DFT results

crystal; space group; case; method; remark; result
HfZrO4; Pc; C on O's site next to Si on Hf's site, polar orthorhombic phase, Hf and Zr in alternate (001) planes, charge -1, spin 1/2, on the O site with 2 Hf and 2 Zr at a mean 2.19 Å, about C1 symmetry, nucleus: O with 2 Hf at 2.07 to 2.12 Å and 1 Zr at 2.14 Å, 4.39 Å from the atom with the most spin; hybrid DFT (HSE06); this charge is never the stable one; p contribution to the site's PAW-sphere spin magnetisation 0.011 electrons
a-Si₃N₄ surface at coverages of 4.3 nm⁻² for NH₂ and 4.3 nm⁻² for NH; -; "etch step (*N)2Si(OH)2 + H2O(g) → (*N)Si(OH)3 + *NH (H2O breaking the Si-N back bond; once the site has reacted with 1 H2O), reacting Si: initial d(Si-O) = 1.65, 1.66 Å, d(Si-N) = 1.74, 1.74 Å, 1.74 Å bond broken, 1.16 nm² supercell"; r2SCAN+rVV10; "this method missed its lab check on barriers; its edge-sharing tetrahedra may be unusually reactive; one patch of a glass that a learned potential made; one site of one small amorphous model; the surface is metastable, as it has a lower form"; "activation barrier relative to the adsorbed reactants 1.56 eV; ΔE‡ measured from the separated reactants 0.79 eV; energy barrier for the reverse reaction 1.33 eV"
gas-phase reaction of the N,N'-dimethylacetamidinate complex Ir(Me-amd)(CO)₂ with HCl to form IrCl(CO)₂ and N,N'-dimethylacetamidine; -; HMe-amd: N,N'-dimethylacetamidine, Me-amd: N,N'-dimethylacetamidinate; ωB97X-D3(BJ); -; "ΔS_rxn at 298 K and 1 bar 43.5 J/(mol K); ΔZPE of reaction 12.0 kJ/mol"
Ru; #194; Mo_Ru-H_i pair, supercell of 96 sites, pair distance 3.57 Å, 2 shared host neighbours, H with 6 neighbouring Ru; DFT (r2SCAN); -; shortest hydrogen-ruthenium distance 1.93 angstrom
α-cristobalite SiO2(101) with 4.9 single silanols per nm²; -; "reaction O-SiHCl2* + OH → O-SiCl2(OH)* + H (ligand's substitution by a radical; following O-H* + SiHCl3 → O-SiHCl2* + HCl; the grafted Si is bonded to one O of the surface), 1.63 nm² cell"; r2SCAN+rVV10; not checked against measurements; ΔE from infinitely separated reactants to infinitely separated products -1.93 eV
sapphire (Al₂O₃); -; Ag_Al, charge -1, spin 1/2, about C1 symmetry, nucleus: Ag with 6 O at 2.02 to 2.31 Å, part of the defect and with the most spin; hybrid DFT (HSE06); -; "Voronoi spin population of the atom 0.541 electrons; s-orbital spin population in the atom's PAW sphere -0.003 electrons; p contribution to the site's PAW-sphere spin magnetisation -0.002 electrons; atomic d spin population ρ_d (PAW sphere) 0.551 electrons"
rutile TiO2 with 1 Ga for Ti and 1 interstitial Li in 16 formula units; -; lowest arrangement found, stress-free, space group Cm, the ideal rutile cell's axes a ≤ b; PBEsol on r2SCAN+rVV10 geometries; "not checked against measurements; the rutile cell can't hold a distortion that may lower it"; "site-averaged aa component of the Ti Born effective charge tensor 5.71 e; site-averaged b-axis Born effective charge of titanium 5.80 e; avg. Ti Born effective charge (BEC, cc component) 7.22 e; site-averaged aa component of the Ga Born effective charge tensor 4.23 e; site-averaged b-axis Born effective charge of gallium 4.03 e; avg. Ga Born effective charge (BEC, cc component) 4.05 e"
polar orthorhombic (Pca21) HfO2 with Y on 12.5% of the cation sites and compensating vacancies on 3.12% of the O sites; -; (001) film at 0% biaxial strain, one quasi-random Hf28Y4O62 cell, lowest unconstrained path found for polarization reversal in 32 formula units; DFT (r2SCAN); "not checked against measurements; its saddle is one of uniform reversal"; ferroelectric switching barrier 37.8 meV per formula unit
the gas-phase insertion ScCp2Cl + SiCl2 → Sc(SiCl3)Cp2; -; -; ωB97X-D3(BJ); the bond is only partly broken in the product; "ΔS_rxn at 298 K and 1 bar -189.1 J/(mol K); ΔZPE of reaction 6.1 kJ/mol"
TiC; Fm-3m; interstitial S, S takes a site of C and pushes that atom out, under 1 bar each of H2S and H2, if no compound forms; r2SCAN+rVV10 on rescaled r2SCAN geometries; "not checked against measurements; the lowest interstitial has a host atom off its site, which may take a high barrier to reach; in the undisturbed crystal it would dissolve less, bind to vacancies much more strongly and perhaps move faster"; "log10 of the equilibrium concentration of dissolved S in atoms per host atom at 100 °C -44.2; log10 of the equilibrium concentration of dissolved S in atoms per host atom at 400 °C -25.3; log10 of the equilibrium concentration of dissolved S in atoms per host atom at 800 °C -16.4"
reaction Ti(CH3)2Cp2* → Ti(CH2)(CH3)Cp2* + H* on Si/Ti-terminated C54-TiSi2(131) (axes a < b < c); -; -; harmonic transition-state theory on optB88-vdW//rev-vdW-DF2; "the same calculation in rev-vdW-DF2 missed its lab check on barriers; an adsorbate's ring lies on the surface, and has nearly left its metal; the barrier may be too low, as DFT didn't follow the whole path"; 300 °C reverse rate constant per site at unit coverages, log10(k/s⁻¹) 7.1
wurtzite GaN co-doped with Mg (25% of cation sites) and Ge (25% of cation sites); -; zero stress, single Ga₂₄Mg₁₂Ge₁₂N₄₈ SQS, lowest-energy unconstrained switching path found, 48 f.u. reversed; DFT (PBEsol); not checked against measurements; ferroelectric switching barrier 99.6 meV per formula unit
(213̄4) boundary between twin-related grains of close-packed hexagonal Hf; -; -; DFT (r2SCAN); -; minimum Hf-Hf internuclear distance 2.76 angstrom
wurtzite GaN co-doped with Zn (8.33% of cation sites) and Ti (8.33% of cation sites); -; +2% biaxially strained (0001) film, disorder represented by a single Ga₄₀Zn₄Ti₄N₄₈ SQS, concerted polarization flip through the flat-layered hexagonal structure; DFT (r2SCAN); not checked against measurements; "ferroelectric switching barrier 374.3 meV per formula unit; energy difference between the reversed and initial states at fixed dopant positions 1.2 meV per formula unit; P_s along c (ΔP/2) 123.8 μC/cm²"
amorphous 2:3:1 indium-gallium-zinc oxide; -; "Ga atom (bonded to 5 O; 2.40 Å from the defect) at interstitial H (charge -1; as a hydroxyl; nearest metals Ga at 2.4 Å, Ga at 2.5 Å, In at 2.6 Å, Ga at 2.7 Å and In at 2.9 Å)"; HSE06 on r2SCAN geometries; "such values missed their lab check; a learned potential made the glass; it may ionize in a larger cell; metals trap two of the electrons, and in HSE06 such forms are almost never as stable as charge +1"; ⁷¹Ga quadrupolar coupling constant C_Q -22.3 MHz
H interstitial in amorphous In-Al-O (In:Al = 2:1); -; average over sites; HSE06 (relaxed in HSE06); "a learned potential made the glass; not checked against measurements; some of its traps are shallow in r2SCAN, and may ionise in a larger cell"; energy change from the hydride to a hydroxyl with two neighboring trapped electrons at charge -1 -0.53 eV